Task: estimate the LAK result for Nb5C2N3 (P-6m2).
Answer: calculated bandgap energy 0.00 eV

Q: What does LDA give for ScInAl2N4 (P-4m2) (P = 2.5 GPa)?
A: The calculated bandgap energy is 2.02 eV.

Task: estimate the mBEEF result for K2NaBi (F-43m) (keeping the K2NaSb lattice).
Answer: calculated bandgap energy 0.70 eV

Task: estimate the HSE06+D3(BJ) result for ordered InSe0.25S0.75 (Cm).
Answer: calculated bandgap energy 1.49 eV

Q: What does GLLB-SC give for HfSnO4 (Cmmm)?
A: The calculated bandgap energy is 4.91 eV.

Task: estimate the PBEsol result for Sc2Si3 (Fdd2).
Answer: calculated bandgap energy 0.00 eV

Task: estimate the HSE06@PBE result for indium(III) arsenate (I41/a).
Answer: calculated bandgap energy 3.20 eV

Task: estimate the HSE06 result for C15 NbCo2 (Fd-3m) (under uniaxial strain of +3% in the [111] direction, other dimensions fixed).
Answer: calculated bandgap energy 0.00 eV
As measured, unstrained NbCo2 (MgCu2 type, Fd-3m) has a band gap of 0 eV (a metal, no gap).

Q: What does HSE06 give for YRhC2 (Amm2) (-2% [010] uniaxial strain)?
A: The calculated bandgap energy is 0.00 eV.

Q: What does GLLB-SC give for Ba4AsSe2Cl (P2/m)?
A: The calculated bandgap energy is 1.96 eV.

Task: estimate the r2SCAN result for In4AsBi3 (Pmm2).
Answer: calculated bandgap energy 0.00 eV

Task: estimate the LDA result for RbYSSe (R3m).
Answer: calculated bandgap energy 1.72 eV